Crystal; Case; Functional; Remark; Theoretical doping-induced band gap change between the host-like band edges [eV]
Ce-doped β-Ga2O3 (C2/m, 2.5% of Ga sites substituted, 9.5×10²⁰ cm⁻³); periodic array of neutral dopants, site beside 6 O, at the undoped r2SCAN lattice, no spin-orbit coupling; r2SCAN; "the same calculation in HSE06 missed its lab check; dopant states pin the Fermi level, so the carrier count is an estimate"; 0.108
2H-WS2 (P63/mmc) substitutionally doped with phosphorus to 3.7×10²⁰ cm⁻³ (1% of the sulfur sites); bulk layered crystal, periodic array of neutral dopants, at the undoped r2SCAN+rVV10 lattice, no spin-orbit coupling; LAK on r2SCAN+rVV10 geometries; the same calculation in HSE06 missed its lab check; -0.040
3C-SiC (F-43m) with P on 6.25% of the Si sites (3.0×10²¹ cm⁻³); periodic array of neutral dopants, at the undoped r2SCAN lattice, no spin-orbit coupling; HSE06 on r2SCAN geometries; this method missed its lab check; -0.077
Al-substituted SiGe (F-43m, Ge-site dopant fraction 6.25%, dopant concentration 1.5×10²¹ cm⁻³); ordered alloy, periodic array of neutral dopants, at the undoped r2SCAN lattice, no spin-orbit coupling; LAK on r2SCAN geometries; the same calculation in HSE06 missed its lab check; -0.075